Calculated properties

amorphous SiO2 with 4.1×10¹⁴ OH/cm², reaction O-H* + Hf(NMe2)4 → O-Hf(NMe2)3* + HNMe2 (Hf(NMe2)4 = tetrakis(dimethylamido)hafnium) at a full inhibitor layer of butanoic acid (bound by nPrCOOH + OH* → C4H7O2* + H2O; 3.4 per nm²), 1.45 nm² cell | ωB97M-V//r2SCAN+rVV10 (remark: not checked against measurements; one patch of a glass that a learned potential made; the slab has a lower form) | ΔE_rxn (separated reactants → adsorbed products): -1.11 eV | ΔE, separated reactants → separated products: -0.84 eV
bare Cu(111), reaction SiH3(NiPr2) → SiH2(NiPr2)* + H* (SiH3(NiPr2) = (diisopropylamino)silane), 0.88 nm² cell | rev-vdW-DF2//r2SCAN+rVV10 (remark: not checked against measurements) | E(adsorbed products) − E(separated reactants), with the surface annealed: -1.19 eV
clean molybdenum (110) surface, reaction aniline → C6H6N* + H* (by C-H scission), 1.12 nm² cell | r2SCAN+rVV10 (remark: not checked against measurements) | ΔE_rxn (separated reactants → adsorbed products): -3.48 eV
reaction AlCpI* → AlI* + (Cp)* on Al-terminated Al3Ti(110) | r2SCAN+rVV10//rev-vdW-DF2 (remark: this method puts whole depositions too far uphill) | Δ_rE for separately adsorbed species: 0.40 eV
N–Si bond scission of SiN* to N* + Si* over Ru(0001) | r2SCAN+rVV10//rev-vdW-DF2 (remark: not checked against measurements) | Δ_rE for separately adsorbed species: -0.72 eV
the reaction cyclo[CH(SiH3)CHCHCHCH]* → cyclo[CH(SiH2)CHCHCHCH]* + H* on Si-terminated C49-TiSi2(021) (axes a < c < b) | optB88-vdW//rev-vdW-DF2 (remark: not checked against measurements) | Δ_rE for separately adsorbed species: -0.05 eV
hydroxylated monoclinic ZrO2(-111), with 4.5 bridging OH per nm², reaction O-Zr(C5H5)(NMe2)2* + O → O-Zr(C5H5)(NMe2)(NMeCH2)* + OH (hydrogen abstraction by a radical; following O-H* + ZrCp(NMe2)3 → O-Zr(C5H5)(NMe2)2* + HNMe2; the grafted Zr is bonded to two O of the surface), 1.33 nm² cell | HSE06-D3(BJ)//r2SCAN+rVV10 (remark: not checked against measurements) | energy of reaction between isolated reactants and isolated products: -0.84 eV
4H-SiC(11-20) that is otherwise covered with H, reaction C2H2(g) → C2H2* (addition to dangling bonds; one C atom bonds to each site) at two top atoms that surface each other across a trough (bare Si and bare C), 1.07 nm² cell | rev-vdW-DF2//r2SCAN+rVV10 (remark: not checked against measurements) | energy of the product relative to the separated reactants: -4.60 eV
low-k organosilicate glass (SiCOH) with a 1:3 CH3:Si ratio (Si30C10O55H30 supercell), reaction Si-O + H2 → Si-H + H-O of one molecule with one Si-O bond, at one 1.62 Å bond picked for a low transition state, with the attacked Si bonded to 4 O, and the leaving O to 2 Si at an angle of 122° to the bond | r2SCAN on r2SCAN+rVV10 geometries (remark: the same calculation in r2SCAN+rVV10 missed its lab check on reaction energies; the glass is a bond-switching model) | overall reaction energy from the free gas molecule and guest-free glass to the product (negative if downhill): 0.98 eV
Cu2O(100) with a bridging OH density of 5.6 nm⁻², as a model of the native oxide on Cu, reaction O-H* + CoCp(CO)2 → O-Co(CO)2* + CpH (CoCp(CO)2 = dicarbonyl(cyclopentadienyl)cobalt), 1.43 nm² cell | rev-vdW-DF2//r2SCAN+rVV10 (remark: not checked against measurements) | ΔE_rxn (separated reactants → adsorbed products): 0.45 eV | net reaction energy with reactants and products at infinite separation and the surface annealed: 0.76 eV
elementary step Mo(NH2)I2* → Mo(NH2)I* + I* on β-Mo2N(001) (Mo/N termination) | optB88-vdW//rev-vdW-DF2 (remark: this method puts whole depositions too far uphill; the program warned about an electronic state) | Δ_rE for separately adsorbed species: -0.47 eV
the reaction N2H4* → NH2NH* + H* on Rh(211) | optB88-vdW//rev-vdW-DF2 (remark: not checked against measurements) | Δ_rE for separately adsorbed species: -0.33 eV
*AlH2Br → *AlH2 + *Br on Al3Ta(110) (Al-terminated) | r2SCAN+rVV10//rev-vdW-DF2 (remark: this method puts whole depositions too far uphill) | Δ_rE for separately adsorbed species: 0.59 eV
a-SiN:H ([H] = 20 at.%, cell composition Si44N62H26), reaction Si-H + NH3 → Si-NH2 + H2 of one molecule with one Si-H bond, at one 1.48 Å bond picked for a low transition state, with the attacked Si bonded to H at 1.48, N at 1.72, N at 1.73 and N at 1.75 Å, and the leaving H to 1 Si | r2SCAN on r2SCAN+rVV10 geometries (remark: the same calculation in r2SCAN+rVV10 missed its lab check on reaction energies; the glass is a bond-switching model) | reaction energy E_rxn (w.r.t. the isolated molecule and bare glass, by-product outgassed, negative if downhill): -0.60 eV
the reaction Ir(cod)* + O* → Ir(cyclo[CCH2CH2CHCHCH2CH2CH])* + OH* on Ir(111), cod: 1,5-cyclooctadiene | r2SCAN+rVV10//rev-vdW-DF2 (remark: this method puts whole depositions too far uphill) | Δ_rE for separately adsorbed species: -0.03 eV
amorphous Ta2O5 with 4.7 OH per nm², reaction HfCpCl3 → Hf(C5H5)Cl2* + Cl* (HfCpCl3 = trichloro(cyclopentadienyl)hafnium), 1.27 nm² cell | ωB97M-V//r2SCAN+rVV10 (remark: not checked against measurements; one patch of a glass that a learned potential made; the slab has a lower form) | ΔE_rxn (separated reactants → adsorbed products): -1.82 eV
the reaction Ti(NH3)I4* → Ti(NH3)I3* + I* on N/Ti-terminated TiN(100) | rev-vdW-DF2 (remark: this method puts whole depositions too far uphill) | Δ_rE for separately adsorbed species: 0.21 eV
scission of CH3N(CH3)CH2CHN(CH3)CH3* into CH3N(CH3)CHCHN(CH3)CH3* and H* on the (100) face of the δ phase of Ni2Si terminated by Ni (axes b < a < c) | rev-vdW-DF2 (remark: not checked against measurements) | Δ_rE for separately adsorbed species: 0.19 eV
amorphous HfO2 with 6.7×10¹⁴ OH/cm², reaction [C6H5N]H* + Hf(NEtMe)4 → [C6H5N]Hf(NEtMe)3* + HNEtMe (Hf(NEtMe)4 = tetrakis(ethylmethylamido)hafnium) at a full inhibitor layer of aniline (bound by aniline + OH* → C6H6N* + H2O; 4.2 per nm²), 1.19 nm² cell | r2SCAN+rVV10 (remark: not checked against measurements; one patch of a glass that a learned potential made) | ΔE_rxn (separated reactants → adsorbed products): 1.50 eV | ΔE, separated reactants → separated products: 1.06 eV
hydrogenated amorphous silicon carbonitride (SiCN:H) with 39% H (modelled as Si36N22C28H54), reaction Si-H + H2 → Si-H + H2 of one molecule with one Si-H bond, lowest found in a search over such bonds | r2SCAN on r2SCAN+rVV10 geometries (remark: the same calculation in r2SCAN+rVV10 missed its lab check on reaction energies; the glass is a bond-switching model; an exchange, so it measures only a rearrangement of the glass) | reaction energy E_rxn (w.r.t. the isolated molecule and bare glass, by-product outgassed, negative if downhill): -0.39 eV
amorphous Si3N4 with 4.3 NH2 and 4.3 NH per nm², etch step (*N)3SiF + HF(g) → (*N)2SiF2 + *NH (HF breaking the Si-N back bond), at the Si that starts bonded to F at 1.61, N at 1.74, N at 1.74 and N at 1.75 Å, whose 1.75 Å bond breaks, 1.16 nm² cell | rev-vdW-DF2//r2SCAN+rVV10 (remark: not checked against measurements; its edge-sharing tetrahedra may be unusually reactive; one patch of a glass that a learned potential made; one site of one small amorphous model; the surface is metastable, as it has a lower form) | E(product) − E(separated reactants): 0.56 eV
TiF4* + AlCl2* ⟶ AlCl2F* + TiF3* step at the Al-terminated γ-TiAl (110) slab | optB88-vdW//rev-vdW-DF2 (remark: this method puts whole depositions too far uphill) | Δ_rE for separately adsorbed species: 0.46 eV
(111)-oriented silicon in which every top surface atom carries one H atom, etch step (*Si)3Si• + F2(g) → (*Si)3SiF + F(g) (the dangling bond taking F from F2), 1.15 nm² cell | rev-vdW-DF2//r2SCAN+rVV10 (remark: not checked against measurements; other bonds change too) | E(separated products) − E(separated reactants): -3.67 eV | final-state energy relative to the separated reactants (products still adsorbed): -7.11 eV | desorption energy of the gas-phase product: 3.44 eV
dissociation of adsorbed SiH2I into SiH2* and I* on Si-terminated t-MoSi2(112) (tetragonal) | r2SCAN+rVV10//rev-vdW-DF2 (remark: not checked against measurements) | Δ_rE for separately adsorbed species: -0.57 eV